The etch step *ZrF4 + HCl(g) → *ZrF4-Cl + H (on 1 O) (HCl splitting its H-Cl bond) on fluorinated monoclinic ZrO2(-111), with 18.0 F per nm² (at a site with one Zr that starts bonded to O at 1.97, O at 1.99, O at 2.24, F at 2.02, F at 2.07, F at 2.16 and F at 2.36 Å, 1.33 nm² cell) was studied in rev-vdW-DF2//r2SCAN+rVV10 (remark: not checked against measurements; a lower path may exist; the product is barely a minimum; the saddle may be that of another motion; the surface is metastable, as it has a lower form), where its reverse barrier height equals 0.01 eV.
Within HSE06, H_i-C_Si in alpha-quartz silicon dioxide (charge 0, spin 1/2, about C1 symmetry, nucleus: H with 1 O at 0.96 Å, part of the defect, 2.52 Å from the atom with the most spin) (remark: this charge is never the stable one) is found to have a ¹H isotropic hyperfine coupling constant of -0.15 MHz, a T(¹H) (A∥ = A_iso + 2T) of 2.68 MHz and a Voronoi spin population of the atom of 0.005 electrons.
a bilayer of α-In2Se3-type Ga2Se3 (fourfold side down) with its upper layer shifted 5/6 of the cell's long diagonal from AbBcA AcCbA stacking (sites lettered from the bottom, anions in capitals, AbBcA BaAcB is at 1/3) was studied in r2SCAN+rVV10 (remark: not checked against measurements), where its energy relative to AbBcA BaAcB stacking equals 43.42 meV per unit cell, its interlayer separation measured between the facing planes of atoms equals 3.563 Å and its electrostatic potential of the top vacuum region relative to the bottom one equals -2473.9 mV.
the gas-phase dissociative electron attachment e⁻ + Al(iBu)Cl2 → AlCl2⁻ + iBu was studied in B2GP-PLYP-D3(BJ)//ωB97X-D3(BJ) (remark: not checked against measurements), where its thermodynamic threshold energy at 0 K equals 1.12 eV.
gaseous InMe(vinyl) (name: methyl(vinyl)indium) was studied in binary-encounter-Bethe (BEB) theory on Hartree-Fock orbitals with an ωB97M-V threshold (remark: not checked against measurements), where its k_ion (Maxwellian electrons, kBT = 2 eV) equals 8.8e-16 m³/s, its k_ion (Maxwellian electrons, kBT = 3 eV) equals 4.7e-15 m³/s, its k_ion (Maxwellian electrons, kBT = 5 eV) equals 2.3e-14 m³/s and its k_ion (Maxwellian electrons, kBT = 10 eV) equals 9.8e-14 m³/s.
Within a collision-limit estimate on CCSD(T)//PBE0-D3(BJ) with Lindemann falloff, the gas-phase reaction Al(iPr-amd)(CH3)2 → Al(iPr-amd)(CH3) + CH3 (iPr-amd: N,N'-diisopropylacetamidinate) (remark: not checked against measurements) is found to have a log10 of the upper limit to the rate constant in s⁻¹ at 300 °C in 100 Pa of N2 of -14.4.
An H atom (of a hydroxyl; nearest O at 0.976 and 2.13 Å; its O has Ga at 1.90 Å (which has 3 O), Ga at 2.02 Å (5 O)) at an O vacancy holding two H (charge +2; as one H on metal and a hydroxyl; the missing O was bonded to 2 Ga and 2 Zn; nearest metals Ga at 1.8 Å, Zn at 2.6 Å, Zn at 2.9 Å, Ga at 3.0 Å and Zn at 3.1 Å) in amorphous gallium zinc oxide with an atomic Ga:Zn ratio of 1:1 was studied in HSE06 on r2SCAN geometries (remark: such values missed their lab check, which had only other elements; a learned potential made the glass), where its ²H quadrupole coupling constant C_Q equals 0.267 MHz and its η (EFG) equals 0.11.
Within HSE06 (partly with r2SCAN force constants) + T-matrix, the Au_Mg defect in periclase (magnesia) (q = +1, spin state 2S = 2) (remark: not checked against measurements; the defect's scattering is probably a little low; a weak resonance can come from the cell's size; leaves out scattering by the defect's spin or reorientation) is found to have a resonant frequency of phonon–defect scattering of 3.6 THz.
an O vacancy in a stack of monoclinic ZrO2(010) between TiN(001) electrodes with 5.5 more O per nm² (9.7 Å from the electrode's outer plane at interface 1, in the monoclinic ZrO2, at a site bonded to 4 Zr, 9.2×10¹³ per cm²) was studied in HSE06 (remark: one site in one model; not checked against measurements), where its formation energy with EF at the electrode Fermi level, relative to O2 molecules equals 6.24 eV, its energy of O uptake by the electrode from this site onto an interior N site, the N relocating towards or into the interface (negative when downhill) equals 5.32 eV, its reaction energy for O scavenging from this site by an existing N vacancy in the electrode (negative = exothermic) equals 1.79 eV and its ΔE(O: this site → nearer interface), negative if favorable equals 4.30 eV.
A Ga atom (bonded to 4 O at 1.80 to 1.91 Å) (the higher in coupling of 2 such) in InGaZnO4 quenched into the amorphous state at 270 K ps⁻¹ (sample 1, generated by quenching, no defect introduced) was studied in LAK on r2SCAN geometries (remark: such values missed their lab check; a learned potential made the glass), where its quadrupole interaction constant C_Q of the ⁷¹Ga nucleus equals 23.4 MHz.
H atom transfer from adsorbed SiH2I to the Si-terminated (112) surface of tetragonal MoSi2, leaving SiHI* was studied in harmonic transition-state theory on optB88-vdW//rev-vdW-DF2 (remark: the same calculation in rev-vdW-DF2 missed its lab check on barriers), where its log10(kf/s⁻¹) at 200 °C equals 4.9, its log10(kf/s⁻¹) at 300 °C equals 6.2, its log10(kf/s⁻¹) at 400 °C equals 7.2 and its base-10 logarithm of the per-site reverse rate constant in s⁻¹ at 300 °C and unit coverages equals 4.1.
Within a collision-limit estimate on r2SCAN-D4//PBE0-D3(BJ), the gas-phase reaction HfCp2(OtBu)2 → HfCp2(OtBu) + OtBu (remark: not checked against measurements) is found to have a common logarithm of an upper bound on the high-pressure-limit rate constant in s⁻¹ at 200 °C of -23.5, a common logarithm of an upper bound on the high-pressure-limit rate constant in s⁻¹ at 300 °C of -15.8 and a common logarithm of an upper bound on the high-pressure-limit rate constant in s⁻¹ at 400 °C of -10.4.
Within scalar-relativistic Hartree-Fock, a neutral Cu atom interacting with a neutral Zr atom in vacuum (state: lowest found, energy reference: free atoms) (remark: not checked against measurements) is found to have a pair interaction energy at an interatomic distance of 1.2 Å of 47.18 eV, a pair interaction energy at an interatomic distance of 1.3 Å of 30.64 eV, a pair interaction energy at an interatomic distance of 1.4 Å of 20.26 eV, a pair interaction energy at an interatomic distance of 1.5 Å of 13.70 eV, a pair interaction energy at an interatomic distance of 1.6 Å of 9.508 eV and a pair interaction energy at an interatomic distance of 1.8 Å of 4.891 eV.
Within rev-vdW-DF2, the decomposition of the RuO adsorbate to Ru and O adatoms on ruthenium (10-11) is found to have a stretched Ru-O bond length in the TS geometry (bond breaking) of 2.36 Å, an absolute value of the transition-state imaginary frequency, frozen slab of 181 cm-1, a net charge on the adsorbate at the saddle point (Bader partitioning) of -0.75 e and an E_ZPE(TS) − E_ZPE(IS) of -0.02 eV.
the gas-phase reaction MgCp(SH) → MgCp + SH was studied in a collision-limit estimate on r2SCAN-D4//PBE0-D3(BJ) (remark: not checked against measurements), where its common logarithm of an upper bound on the high-pressure-limit rate constant in s⁻¹ at 200 °C equals -22.1, its common logarithm of an upper bound on the high-pressure-limit rate constant in s⁻¹ at 300 °C equals -15.4 and its common logarithm of an upper bound on the high-pressure-limit rate constant in s⁻¹ at 400 °C equals -10.7.
Within B2GP-PLYP-D3(BJ)//ωB97X-D3(BJ), the MoO(OH) + O⁻ channel of DEA to gaseous MoO2(OH) (remark: not checked against measurements) is found to have a thermodynamic threshold energy at 0 K of 5.14 eV.
The Ga_Al defect in sapphire (aluminium oxide) (neutral defects at 1e20 cm⁻³) was studied in r2SCAN + T-matrix and Boltzmann transport (remark: this method missed its lab check), where its average phonon-defect scattering rate at 2 THz due to the mass difference only equals 0.20 ns⁻¹, its average phonon-defect scattering rate at 3 THz due to the mass difference only equals 1.4 ns⁻¹, its average phonon-defect scattering rate at 4 THz due to the mass difference only equals 6.7 ns⁻¹, its average phonon-defect scattering rate at 6 THz due to the mass difference only equals 120 ns⁻¹, its average phonon-defect scattering rate at 8 THz due to the mass difference only equals 87 ns⁻¹ and its average phonon-defect scattering rate at 12 THz due to the mass difference only equals 39 ns⁻¹.
Within a collision-limit estimate on ωB97M-V//PBE0-D3(BJ), the gas-phase reaction Mo(CO)5(SMe2) → Mo(CO)5 + Me2S (remark: not checked against measurements) is found to have a common logarithm of an upper bound on the high-pressure-limit rate constant in s⁻¹ at 200 °C of 4.1, a common logarithm of an upper bound on the high-pressure-limit rate constant in s⁻¹ at 300 °C of 6.6 and a common logarithm of an upper bound on the high-pressure-limit rate constant in s⁻¹ at 400 °C of 8.4.
the reaction PH2Cl(g) → PH2(g) + Cl(g) was studied in CCSD(T)//ωB97X-D3(BJ) (remark: not checked against measurements), where its bond dissociation energy (BDE) at 0 K equals 3.25 eV.
Within r2SCAN on PBEsol geometries, interstitial S at the 1/2⟨111⟩ screw dislocation in W [Im-3m] (Burgers vector 1/2⟨111⟩, line along ⟨111⟩, one defect per 8.2 Å of line) (remark: this method missed its lab check) is found to have a segregation energy to the dislocation, sign chosen so that positive means attraction of 4.56 eV.
Within ωB97M-V//ωB97X-D3(BJ), the gas-phase dissociative ionization e⁻ + Si(OMe)3(OEt) → Si(OMe)2(OEt) + OCH3⁺ (rearranged) + 2 e⁻ (remark: not checked against measurements) is found to have a thermodynamic threshold energy at 0 K of 12.54 eV.
Within harmonic transition-state theory on r2SCAN+rVV10//rev-vdW-DF2, loss of N(CH3)3 from surface-bound AlH2(N(CH3)3), giving AlH2* + N(CH3)3*, on Al/Sc-terminated Al3Sc(111) (remark: the same calculation in rev-vdW-DF2 missed its lab check on barriers) is found to have a log10(kf/s⁻¹) at 200 °C of 6.0, a log10(kf/s⁻¹) at 300 °C of 7.3, a log10(kf/s⁻¹) at 400 °C of 8.3 and a base-10 logarithm of the per-site reverse rate constant in s⁻¹ at 300 °C and unit coverages of 7.7.
Within r2SCAN+rVV10, a single Ru adatom on Mo(110) with In in a quarter of its top layer (remark: the added element's arrangement is assumed) is found to have a shortest interatomic distance to Mo at the top of the lowest hopping barrier of 2.14 Å, a height above the topmost atom of the clean surface at the saddle point of the lowest-barrier hop of 1.33 Å, a Bader charge at the transition state of the lowest-barrier hop of -0.41 e and a magnitude of the adatom's Hirshfeld magnetic moment (spin only) at the easiest hop's transition state of 0.00 Bohr magnetons.
Within transition-state theory on optB88-vdW//r2SCAN+rVV10, the reaction C11H19O2* + H* → Hthd at a full inhibitor layer of 2,2,6,6-tetramethyl-3,5-heptanedione (enol) (bound by Hthd + OH* → C11H19O2* + H2O; 1.7 per nm²) on amorphous HfO2 surface with an OH density of 6.7 nm⁻² (surface cell area 1.19 nm²) (remark: r2SCAN+rVV10 missed its lab check on layers' densities and losses; one patch of a glass that a learned potential made) is found to have a log₁₀ of the net reaction rate per surface site (s⁻¹) at 150 °C, side reactions ignored of -6.6, a log₁₀ of the net reaction rate per surface site (s⁻¹) at 250 °C, side reactions ignored of -1.7, a log₁₀ of the net reaction rate per surface site (s⁻¹) at 350 °C, side reactions ignored of 1.6 and a log₁₀ of the net reaction rate per surface site (s⁻¹) at 450 °C, side reactions ignored of 3.9.
Within HSE06 (partly with r2SCAN force constants) + T-matrix and Boltzmann transport, Na on Si's site in beta-Si3N4 [P63/m] (charge -3, no free-carrier scattering, 1e20 defects/cm³) (remark: the same calculation in r2SCAN missed its lab check on dopants that give free carriers; this method makes the pure crystal's conductivity far too high) is found to have an average phonon-defect scattering rate at 2 THz due to the mass difference only of 0.0042 ns⁻¹, an average phonon-defect scattering rate at 3 THz due to the mass difference only of 0.028 ns⁻¹, an average phonon-defect scattering rate at 4 THz due to the mass difference only of 0.070 ns⁻¹, an average phonon-defect scattering rate at 6 THz due to the mass difference only of 0.45 ns⁻¹, an average phonon-defect scattering rate at 8 THz due to the mass difference only of 1.7 ns⁻¹ and an average phonon-defect scattering rate at 12 THz due to the mass difference only of 2.4 ns⁻¹.
Within HSE06, D0a MoNi3 (in the setting with a < b) (remark: not checked against measurements; this method has a lower state, which isn't used) is found to have a ballistic conductance per unit area across the (111) plane of 0.685 ×10¹⁵ S/m² and a mean ballistic G/A, averaged over all planes of 0.720 ×10¹⁵ S/m².
Within r2SCAN-D4//PBE0-D3(BJ), the gas-phase reaction ZnMe(O2CH) → ZnMe + O2CH (remark: not checked against measurements) is found to have an enthalpy of bond dissociation at 298 K of 407.6 kJ/mol.
the reaction NiCl2(C2H4)(g) + e⁻ → NiCl2⁺(g) + C2H4(g) + 2e⁻ was studied in r2SCAN-D4//ωB97X-D3(BJ) (remark: not checked against measurements; a ground state's spin is unsure), where its thermodynamic threshold energy at 0 K equals 12.00 eV.
Within r2SCAN ΔSCF on r2SCAN+rVV10 geometries, a Hf atom (bonded to 4 Cl, and to 2 As and Ga of the surface) of intact adsorbed HfCl4 on bare GaAs(110) (coverage 0.74 per nm²) (remark: not checked against measurements; less sure, as electrons probably drifted into a level that the hole pulls down; less sure for a transition metal in a compound) is found to have a Hf 4f7/2 core-level shift with respect to Hf bound to 4 Cl atoms in gaseous HfCl4 of -2.10 eV and a core-hole screening part of the Hf 4f7/2 CLS relative to Hf coordinated to 4 Cl in an isolated HfCl4 molecule of -2.05 eV.
Within scalar-relativistic CCSD(T), a neutral Kr atom interacting with a neutral Sr atom in vacuum (lowest-energy state found, zero impact parameter, as a function of c.m. collision energy) (remark: not checked against measurements; less sure, as one determinant describes the pair poorly) is found to have a minimum interatomic separation R_min in a collision at 100 eV of 1.196 Å.
The reaction Sc(acac)* + 2 F* → Sc vacancy + ScF2(acac)(g) at a top Sc atom (originally bonded to 6 F) on hexacoordinate site on the (100) face of ScF3 (1.62 nm² supercell) was studied in RPBE//r2SCAN+rVV10 (remark: not checked against measurements; includes a rearrangement of the surface; the vacancy's form may be peculiar to r2SCAN+rVV10), where its energy to desorb the etch product equals 3.69 eV.
Within CCSD(T)//ωB97X-D3(BJ), the GeHF + F⁻ channel of DEA to gaseous GeHF2 (remark: not checked against measurements) is found to have a thermodynamic threshold energy at 0 K of 0.48 eV.